Computed values

Hf4NbC5 (space group R-3m), on the lattice of Ta4NbC5 by PW91 => theoretical VBM–CBM gap 0.00 eV
tetragonal La1 Li1 O1 S1 (space group #129) by HSE06 => theoretical VBM–CBM gap 4.18 eV
wurtzite BeTe (space group #186), -0.75% biaxial strain in the (0001) plane by r2SCAN => theoretical VBM–CBM gap 2.44 eV [experiment: unstrained BeTe (F-43m): band gap = 2.8 eV (indirect)]
L11 PtPd (space group #166), -3% biaxial strain in the (0001) plane, other dimensions held by PBE => theoretical VBM–CBM gap 0.00 eV
otavite (CdCO3) (space group #167), -0.75% biaxial strain in the (10-10) plane by PBE => theoretical VBM–CBM gap 2.64 eV
h-WO3 (space group #191) by PBE+SOC => theoretical VBM–CBM gap 0.53 eV [experiment: WO3 (hexagonal, P6/mmm): optical gap = 3.17 eV (nanostructure, hydrothermal nanosheet film grown with 20% ethanol, UV-Vis Tauc plot)]
Li2ScSbS4 (space group C2/m) by HSE06 => theoretical VBM–CBM gap 1.89 eV
hcp Ti, at 2 GPa by AM05 => theoretical VBM–CBM gap 0.00 eV [experiment: Ti (P63/mmc) at ambient pressure: band gap = 0 eV (a metal, no gap)]
tetragonal barium calcium titanium oxide (BaCaTi2O6) (space group #123) by PBEsol => theoretical VBM–CBM gap 1.80 eV
hexagonal mercury zinc selenide (HgZnSe2) (space group #186) by HSE06 => theoretical VBM–CBM gap 0.47 eV
Ga4 S1 Se1 Te2, 2D form, -1% uniaxial strain along a shortest lattice vector by PBEsol => theoretical VBM–CBM gap 1.44 eV
hexagonal sodium osmium selenide (Na2OsSe4) (space group #189) by AM05 => theoretical VBM–CBM gap 0.00 eV
rhombohedral scandium telluride (Sc2Te3) (space group #166) by GW (G0W0 from PBE) => theoretical VBM–CBM gap 0.94 eV
trigonal potassium silver chloride (KAgCl2) (space group #164) by rSCAN => theoretical VBM–CBM gap 3.11 eV
lonsdaleite (C) by PBE0@PBE => theoretical VBM–CBM gap 5.05 eV [experiment: C (diamond, Fd-3m): band gap = 5.45 eV (298 K)]
hexagonal molybdenum germanide (MoGe) (space group #191) by AM05 => theoretical VBM–CBM gap 0.00 eV